Task: estimate the HSE06@PBE result for orthorhombic SnC2O6 in #21.
Answer: computed band gap 4.28 eV